DFT results

Ti₆InBi in Pm3̄ by r²SCAN → crystal density 6.78 g cm⁻³, ΔE vs. competing phases -1 meV per atom, cohesive energy 4.29 eV per atom, N(EF) 0.69 per eV per atom
SrGeN in P4/nmm by r2SCAN+rVV10 → crystal density 5.26 g cm⁻³, ΔE vs. competing phases 54 meV per atom, cohesive energy 4.34 eV per atom, N(EF) 0.20 per eV per atom